First-principles data

HSE06 run on wurtzite GaN, Zn–Sc complex (Zn_Ga–Sc_Ga), charge 0, spin 1/2, about Cs symmetry, nucleus: N with 2 Ga at 1.91 Å, 1 Zn at 1.97 Å and 1 Sc at 2.06 Å, 3.25 Å from the atom with the most spin finished: local p-channel spin population (PAW-sphere projection) = 0.064 electrons
HSE06 run on HfZrO4 in Pc, La on Zr's site next to Sc on Hf's site, polar orthorhombic phase, Hf and Zr in alternate (001) planes, charge -1, spin 1/2, about C1 symmetry, nucleus: O with 1 O at 2.09 Å, 1 Sc at 2.09 Å, 1 Zr at 2.09 Å and 1 La at 2.31 Å, with the most spin (remark: this charge is never the stable one) finished: local p-channel spin population (PAW-sphere projection) = 0.472 electrons
HSE06 run on rutile SnO₂ in P4₂/mnm, tetragonal, Pd-for-Sn substitution, charge -1, spin 1/2, about C2h symmetry, nucleus: O with 1 Pd at 2.04 Å and 2 Sn at 2.05 Å, 2.04 Å from the atom with the most spin, mean of 2 alike finished: local p-channel spin population (PAW-sphere projection) = 0.013 electrons
HSE06 run on α-Al₂O₃ in R3̄c, rhombohedral, interstitial Pt, charge -1, spin 1/2, about C1 symmetry, nucleus: O with 3 Al at 1.81 to 1.99 Å and 1 Pt at 2.15 Å, 2.15 Å from the atom with the most spin (remark: this charge is never the stable one) finished: local p-channel spin population (PAW-sphere projection) = 0.126 electrons
HSE06 run on zinc blende BN, vacancy–Mg complex (Vac_B–Mg_B), charge -1, spin 1/2, about C1 symmetry, nucleus: N with 3 B at 1.48 to 1.51 Å, 2.8 Å from the atom with the most spin (remark: the ground state is unsure) finished: local p-channel spin population (PAW-sphere projection) = 0.132 electrons
HSE06 run on rutile GeO₂ in P4₂/mnm, tetragonal, vacancy–Al complex (Vac_O–Al_Ge), charge 0, spin 1/2, about C2v symmetry, nucleus: O with 3 Ge at 1.87 to 1.91 Å, 1.88 Å from the atom with the most spin, mean of 2 alike (remark: this charge is never the stable one) finished: local p-channel spin population (PAW-sphere projection) = 0.019 electrons
HSE06 run on monoclinic ZrO₂, Ti–Ga complex (Ti_Zr–Ga_Zr), charge 0, spin 1/2, about C1 symmetry, nucleus: O with 1 Ti at 1.96 Å and 1 Zr at 2.15 Å, with the most spin (remark: a lower, rearranged state exists) finished: local p-channel spin population (PAW-sphere projection) = 0.675 electrons
HSE06 run on monoclinic HfO₂ in P2₁/c, monoclinic, Y–Al complex (Y_Hf–Al_Hf), charge -1, spin 1/2, about C1 symmetry, nucleus: O with 1 Al at 1.88 Å, 1 Hf at 2.14 Å and 1 Y at 2.53 Å, with the most spin (remark: this charge is never the stable one) finished: local p-channel spin population (PAW-sphere projection) = 0.453 electrons
HSE06 run on Si₂N₂O in Cmc2₁, orthorhombic, N–N complex (N_O–N_O), charge +1, spin 1/2, about Cs symmetry, nucleus: N with 3 Si at 1.71 to 1.74 Å, 3.66 Å from the atom with the most spin, mean of 2 alike finished: local p-channel spin population (PAW-sphere projection) = 0.007 electrons
HSE06 run on C in Fd3̄m, cubic, C–Be complex (Cᵢ–Be_C), charge -1, spin 1/2, about C1 symmetry, nucleus: Be with 5 C at 1.59 to 1.82 Å, part of the defect, 1.59 Å from the atom with the most spin (remark: this charge is never the stable one) finished: local p-channel spin population (PAW-sphere projection) = 0.001 electrons
HSE06 run on zircon-type HfSiO₄, P–P complex (P_Si–P_Si), charge -1, spin 1/2, about C1 symmetry, nucleus: O with 1 P at 1.72 Å and 2 Hf at 2.11 to 2.12 Å, 1.72 Å from the atom with the most spin, the lower in isotropic coupling's size of 2 such (remark: this charge is never the stable one) finished: local p-channel spin population (PAW-sphere projection) = 0.062 electrons
HSE06 run on wurtzite ZnO in P6₃mc, hexagonal, Rh-for-Zn substitution, charge 0, spin 3/2, about C3v symmetry, nucleus: O with 3 Zn at 1.96 Å and 1 Rh at 2.14 Å, 2.14 Å from the atom with the most spin finished: local p-channel spin population (PAW-sphere projection) = 0.097 electrons
HSE06 run on hexagonal La₂O₃ in P3̄m1, trigonal, Y–Ge complex (Y_La–Ge_La), charge 0, spin 1/2, about Cs symmetry, nucleus: O with 1 Ge at 1.92 Å, 2 La at 2.47 Å and 1 Y at 2.51 Å, 1.92 Å from the atom with the most spin (remark: this charge is never the stable one) finished: local p-channel spin population (PAW-sphere projection) = 0.105 electrons
HSE06 run on rock salt MgO, Na–N complex (Na_Mg–N_O), charge 0, spin 1, about C2v symmetry, nucleus: N with 5 Mg at 2.19 to 2.22 Å and 1 Na at 2.24 Å, part of the defect and with the most spin finished: local p-channel spin population (PAW-sphere projection) = 1.053 electrons
HSE06 run on cubic Y₂O₃, Si–Ge complex (Si_Y–Ge_Y), charge +1, spin 1/2, on the Y site with 6 O at a mean 2.28 Å and the Y site with 6 O at a mean 2.28 Å, about C1 symmetry, nucleus: O with 1 Ge at 1.89 Å and 3 Y at 2.37 to 2.47 Å, 1.89 Å from the atom with the most spin (remark: this charge is never the stable one) finished: local p-channel spin population (PAW-sphere projection) = 0.083 electrons
HSE06 run on wurtzite AlN in P63mc, Zn on Al's site next to a vacancy of Al, charge -1, spin 3/2, about Cs symmetry, nucleus: N with 2 Al at 1.83 to 1.84 Å and 1 Zn at 1.97 Å, with the most spin finished: local p-channel spin population (PAW-sphere projection) = 0.505 electrons
HSE06 run on beta-Ga₂O₃, Mg–Fe complex (Mg_Ga–Fe_Ga), charge -1, spin 5/2, on the Ga site with 6 O at a mean 2.00 Å and the Ga site with 6 O at a mean 2.00 Å, about C1 symmetry, nucleus: O with 2 Ga at 1.83 to 1.84 Å and 1 Fe at 1.98 Å, 1.98 Å from the atom with the most spin finished: local p-channel spin population (PAW-sphere projection) = 0.075 electrons
HSE06 run on β-Si₃N₄, vanadium-for-Si substitution, charge 0, spin 1/2, about Cs symmetry, nucleus: N with 2 Si at 1.72 Å and 1 V at 1.87 Å, 1.87 Å from the atom with the most spin finished: local p-channel spin population (PAW-sphere projection) = 0.009 electrons
HSE06 run on α-quartz SiO₂, Ga–Al complex (Ga_Si–Al_Si), charge -1, spin 1/2, about C1 symmetry, nucleus: O with 1 Al at 1.82 Å and 1 Ga at 1.90 Å, with the most spin finished: local p-channel spin population (PAW-sphere projection) = 0.717 electrons
HSE06 run on zircon-type ZrSiO₄, O vacancy defect, charge +1, spin 1/2, about Cs symmetry, nucleus: O with 1 Si at 1.61 Å and 2 Zr at 2.23 to 2.24 Å, 1.61 Å from the atom with the most spin (remark: this charge is never the stable one) finished: local p-channel spin population (PAW-sphere projection) = 0.060 electrons